DFT results

compound, symmetry, system, theory, remark, result
the reaction 8 Al(C2H5)3(g) + RuCl2(CO)3(g) → RuAl6(s) + 2 AlCl(g) + 12 C2H4(g) + 12 C2H6(g) + 3 CO(g), -, -, RPBE//rev-vdW-DF2, "this method missed its lab check, putting depositions too far uphill", E_elec(products) − E_elec(reactants) -0.17 eV; reaction Gibbs energy at 200 °C with all gaseous species at partial pressures of 1 bar -12.94 eV; reaction Gibbs energy at 300 °C with all gaseous species at partial pressures of 1 bar -15.42 eV; reaction Gibbs energy at 400 °C with all gaseous species at partial pressures of 1 bar -17.83 eV
zinc-blende SiGe, F-43m, "Hg on Si's site, an ordered alloy, in its lowest form at each charge", DD-r2SCAN, not checked against measurements, "Ω_rel for q = -2 with E_F at the valence-band maximum 11.3 Å3; V_rel (q = -2, E_F = CBM) 16.6 Å3; linear strain dependence of the formation energy under in-plane biaxial tension on (001), defect charge -2, Fermi level pinned at the valence band edge -79 meV/%; first derivative of the defect formation energy with respect to tensile strain, [110] uniaxial stress, q = -2, Fermi level pinned at the top of the valence band -38 meV/%"